r²SCAN+U run on rhombohedral Ba6Ni5O15 in R32 finished: square root of the per-axis mean-square displacement (MSD) of Ba at 0 K = 0.036 Å, square root of the per-axis mean-square displacement (MSD) of Ni at 0 K = 0.037 Å, square root of the per-axis mean-square displacement (MSD) of O at 0 K = 0.057 Å
DFT (r2SCAN) run on rhombohedral AgCuF6 in R-3 finished: square root of the per-axis mean-square displacement (MSD) of Ag at 0 K = 0.034 Å, square root of the per-axis mean-square displacement (MSD) of Cu at 0 K = 0.037 Å, square root of the per-axis mean-square displacement (MSD) of F at 0 K = 0.064 Å
DFT (r2SCAN) run on Ba3Ho2Cu2PtO10 in C2/m finished: square root of the per-axis mean-square displacement (MSD) of Ba at 0 K = 0.037 Å, square root of the per-axis mean-square displacement (MSD) of Ho at 0 K = 0.030 Å, square root of the per-axis mean-square displacement (MSD) of Cu at 0 K = 0.039 Å, square root of the per-axis mean-square displacement (MSD) of Pt at 0 K = 0.026 Å, square root of the per-axis mean-square displacement (MSD) of O at 0 K = 0.058 Å
DFT (r2SCAN) run on monoclinic LiLa(CN2)2 in P21/m finished: square root of the per-axis mean-square displacement (MSD) of Li at 0 K = 0.085 Å, square root of the per-axis mean-square displacement (MSD) of La at 0 K = 0.034 Å, square root of the per-axis mean-square displacement (MSD) of C at 0 K = 0.058 Å, square root of the per-axis mean-square displacement (MSD) of N at 0 K = 0.064 Å
DFT (r2SCAN) run on iridarsenite (iridium diarsenide) finished: square root of the per-axis mean-square displacement (MSD) of Ir at 0 K = 0.025 Å, square root of the per-axis mean-square displacement (MSD) of As at 0 K = 0.034 Å
DFT (r2SCAN) run on ullmannite-type PdSbTe finished: square root of the per-axis mean-square displacement (MSD) of Pd at 0 K = 0.038 Å, square root of the per-axis mean-square displacement (MSD) of Sb at 0 K = 0.037 Å, square root of the per-axis mean-square displacement (MSD) of Te at 0 K = 0.037 Å
r²SCAN+rVV10 run on orthorhombic potassium trisulfide in Cmc21 finished: square root of the per-axis mean-square displacement (MSD) of K at 0 K = 0.065 Å, square root of the per-axis mean-square displacement (MSD) of S at 0 K = 0.062 Å
DFT (r2SCAN) run on orthorhombic KSmF4 in Pnma finished: square root of the per-axis mean-square displacement (MSD) of K at 0 K = 0.057 Å, square root of the per-axis mean-square displacement (MSD) of Sm at 0 K = 0.032 Å, square root of the per-axis mean-square displacement (MSD) of F at 0 K = 0.061 Å
DFT (r2SCAN) run on rhombohedral calcium nitride in R-3c finished: square root of the per-axis mean-square displacement (MSD) of Ca at 0 K = 0.049 Å, square root of the per-axis mean-square displacement (MSD) of N at 0 K = 0.062 Å
DFT (r2SCAN) run on monazite-type lanthanum arsenate finished: square root of the per-axis mean-square displacement (MSD) of La at 0 K = 0.034 Å, square root of the per-axis mean-square displacement (MSD) of As at 0 K = 0.035 Å, square root of the per-axis mean-square displacement (MSD) of O at 0 K = 0.061 Å
DFT (r2SCAN) run on orthorhombic La2ZnO4 in Pnma finished: square root of the per-axis mean-square displacement (MSD) of La at 0 K = 0.033 Å, square root of the per-axis mean-square displacement (MSD) of Zn at 0 K = 0.045 Å, square root of the per-axis mean-square displacement (MSD) of O at 0 K = 0.061 Å
DFT (r2SCAN) run on Sr3Al2WO9 in P-3m1 finished: square root of the per-axis mean-square displacement (MSD) of Sr at 0 K = 0.038 Å, square root of the per-axis mean-square displacement (MSD) of Al at 0 K = 0.043 Å, square root of the per-axis mean-square displacement (MSD) of W at 0 K = 0.025 Å, square root of the per-axis mean-square displacement (MSD) of O at 0 K = 0.055 Å
DFT (r2SCAN) run on half-Heusler TiIrSb finished: square root of the per-axis mean-square displacement (MSD) of Ti at 0 K = 0.040 Å, square root of the per-axis mean-square displacement (MSD) of Ir at 0 K = 0.028 Å, square root of the per-axis mean-square displacement (MSD) of Sb at 0 K = 0.031 Å
DFT (r2SCAN) run on orthorhombic NbCoB2 in Pnma finished: square root of the per-axis mean-square displacement (MSD) of Nb at 0 K = 0.031 Å, square root of the per-axis mean-square displacement (MSD) of Co at 0 K = 0.036 Å, square root of the per-axis mean-square displacement (MSD) of B at 0 K = 0.054 Å
DFT (r2SCAN) run on tetragonal BaAuSn3 in I4mm finished: square root of the per-axis mean-square displacement (MSD) of Ba at 0 K = 0.045 Å, square root of the per-axis mean-square displacement (MSD) of Au at 0 K = 0.039 Å, square root of the per-axis mean-square displacement (MSD) of Sn at 0 K = 0.041 Å
DFT (r2SCAN) run on hexagonal Nd3CuSiS7 in P63 finished: square root of the per-axis mean-square displacement (MSD) of Nd at 0 K = 0.035 Å, square root of the per-axis mean-square displacement (MSD) of Cu at 0 K = 0.049 Å, square root of the per-axis mean-square displacement (MSD) of Si at 0 K = 0.047 Å, square root of the per-axis mean-square displacement (MSD) of S at 0 K = 0.050 Å
r²SCAN+U run on AgFe(CO3)2 in R-3 finished: square root of the per-axis mean-square displacement (MSD) of Ag at 0 K = 0.045 Å, square root of the per-axis mean-square displacement (MSD) of Fe at 0 K = 0.041 Å, square root of the per-axis mean-square displacement (MSD) of C at 0 K = 0.051 Å, square root of the per-axis mean-square displacement (MSD) of O at 0 K = 0.060 Å
r²SCAN+rVV10 run on monoclinic C3H5AgOS2 in P21/c finished: square root of the per-axis mean-square displacement (MSD) of Ag at 0 K = 0.053 Å, square root of the per-axis mean-square displacement (MSD) of H at 0 K = 0.152 Å, square root of the per-axis mean-square displacement (MSD) of C at 0 K = 0.070 Å, square root of the per-axis mean-square displacement (MSD) of O at 0 K = 0.069 Å, square root of the per-axis mean-square displacement (MSD) of S at 0 K = 0.060 Å
r²SCAN+U run on rhombohedral CuFeF6 in R-3 finished: square root of the per-axis mean-square displacement (MSD) of Cu at 0 K = 0.037 Å, square root of the per-axis mean-square displacement (MSD) of Fe at 0 K = 0.039 Å, square root of the per-axis mean-square displacement (MSD) of F at 0 K = 0.062 Å
DFT (r2SCAN) run on monoclinic Re3P4 in C2/m finished: square root of the per-axis mean-square displacement (MSD) of Re at 0 K = 0.025 Å, square root of the per-axis mean-square displacement (MSD) of P at 0 K = 0.042 Å
r²SCAN+U run on monoclinic SrNi2O4 in P21/m finished: square root of the per-axis mean-square displacement (MSD) of Sr at 0 K = 0.040 Å, square root of the per-axis mean-square displacement (MSD) of Ni at 0 K = 0.035 Å, square root of the per-axis mean-square displacement (MSD) of O at 0 K = 0.054 Å
r²SCAN+U run on Ni4TiGeO8 in F-43m finished: square root of the per-axis mean-square displacement (MSD) of Ni at 0 K = 0.038 Å, square root of the per-axis mean-square displacement (MSD) of Ti at 0 K = 0.037 Å, square root of the per-axis mean-square displacement (MSD) of Ge at 0 K = 0.033 Å, square root of the per-axis mean-square displacement (MSD) of O at 0 K = 0.052 Å
DFT (r2SCAN) run on zircon-type holmium orthovanadate finished: square root of the per-axis mean-square displacement (MSD) of Ho at 0 K = 0.030 Å, square root of the per-axis mean-square displacement (MSD) of V at 0 K = 0.036 Å, square root of the per-axis mean-square displacement (MSD) of O at 0 K = 0.060 Å
r²SCAN+rVV10 run on rhombohedral KPrTe2 in R-3m finished: square root of the per-axis mean-square displacement (MSD) of K at 0 K = 0.064 Å, square root of the per-axis mean-square displacement (MSD) of Pr at 0 K = 0.039 Å, square root of the per-axis mean-square displacement (MSD) of Te at 0 K = 0.041 Å
DFT (r2SCAN) run on hexagonal Ba3CrN3 in P63/m finished: square root of the per-axis mean-square displacement (MSD) of Ba at 0 K = 0.040 Å, square root of the per-axis mean-square displacement (MSD) of Cr at 0 K = 0.042 Å, square root of the per-axis mean-square displacement (MSD) of N at 0 K = 0.066 Å
DFT (r2SCAN) run on orthorhombic Sr2Ga2S5 in Pbca finished: square root of the per-axis mean-square displacement (MSD) of Sr at 0 K = 0.046 Å, square root of the per-axis mean-square displacement (MSD) of Ga at 0 K = 0.044 Å, square root of the per-axis mean-square displacement (MSD) of S at 0 K = 0.053 Å
DFT (r2SCAN) run on half-Heusler ZrNiBi finished: square root of the per-axis mean-square displacement (MSD) of Zr at 0 K = 0.040 Å, square root of the per-axis mean-square displacement (MSD) of Ni at 0 K = 0.046 Å, square root of the per-axis mean-square displacement (MSD) of Bi at 0 K = 0.031 Å
DFT (r2SCAN) run on orthorhombic TmPS in Pnma finished: square root of the per-axis mean-square displacement (MSD) of Tm at 0 K = 0.032 Å, square root of the per-axis mean-square displacement (MSD) of P at 0 K = 0.049 Å, square root of the per-axis mean-square displacement (MSD) of S at 0 K = 0.046 Å
DFT (r2SCAN) run on hcp Ni in P63/mmc finished: square root of the per-axis mean-square displacement (MSD) of Ni at 0 K = 0.040 Å
DFT (r2SCAN) run on triclinic Ba2WN3 in P-1 finished: square root of the per-axis mean-square displacement (MSD) of Ba at 0 K = 0.039 Å, square root of the per-axis mean-square displacement (MSD) of W at 0 K = 0.029 Å, square root of the per-axis mean-square displacement (MSD) of N at 0 K = 0.064 Å
r²SCAN+U run on trigonal BaMn(PO4)2 in P-3 finished: square root of the per-axis mean-square displacement (MSD) of Ba at 0 K = 0.039 Å, square root of the per-axis mean-square displacement (MSD) of Mn at 0 K = 0.035 Å, square root of the per-axis mean-square displacement (MSD) of P at 0 K = 0.039 Å, square root of the per-axis mean-square displacement (MSD) of O at 0 K = 0.057 Å
DFT (r2SCAN) run on fcc iridium in Fm-3m finished: square root of the per-axis mean-square displacement (MSD) of Ir at 0 K = 0.025 Å